First-principles data

Compound; Space group; Case; Method; Remark; Result
La2Co; R-3m; -; PBEsol; -; "electronic DOS in a window of about ±0.2 eV centered on the Fermi energy 0.996 states/eV per atom; average Fermi velocity 3.834 10⁵ m/s"
Pd3Al; Pm-3m; -; PET-OMAD-S (machine-learned potential); -; "Hill-averaged shear modulus G_H 49.33 GPa; aggregate Young's modulus Y (VRH) 135.3 GPa; stiffness matrix element C11 206.2 GPa; stiffness matrix element C12 160.9 GPa; stiffness matrix element C44 82.43 GPa; Poisson's ratio (Hill) 0.372"
Zr4Ru; R-3m; -; PBEsol; doubtful: two programs disagree under PBEsol; optical extinction coefficient at a wavelength of 589 nm 3.666
Fe5CoPd4; Cmmm; -; PBEsol; -; "cell parameter a 3.753 Å; cell parameter along the b axis 18.54 Å; c lattice constant 3.655 Å; crystallographic density D_x 9.975 g/cm³; mean nearest-neighbour distance 2.567 Å"
TaCr2AlC2; P63/mmc; -; HSE06; -; lowest zone-center optical phonon frequency (negative if imaginary) 49.04 cm⁻¹
SrPtGe3; I4mm; -3% (001) biaxial strain; PET-OMat-S (machine-learned potential); -; V/N 20.5 Å³/atom
TiNb2Ru4Al; R-3m; -1% (0001) biaxial strain; r2SCAN+D3(BJ)-ATM; -; V/N 14.6 Å³/atom
TiPdGe; P-62m; uniaxial strain ∥ [0001]: +2.4%, transverse dimensions constant; AM05; -; calculated electronic band gap 0.00 eV
SrMg2Sb2O8; R-3; +2.25% biaxial strain in (0001), no Poisson relaxation; PBEsol; -; CBM effective mass 0.33 mₑ
Ru3RhCo6; P3m1; uniaxial [1-100] strain of +1.5%; PBEsol+DMFT; -; "long-time d-shell moment in the paramagnet (maximum over sites) 0.830 μB; largest instantaneous d-shell moment m_inst 1.661 μB; quasiparticle mass renormalisation 1.934"
Ag2ScInS4; P2221; -; MACE-MPA-0 (machine-learned potential); -; V/N 25.0 Å³/atom
WNb2S4Se2; P3m1; -; r2SCAN+D3(BJ); -; ΔE_f -1.04 eV/atom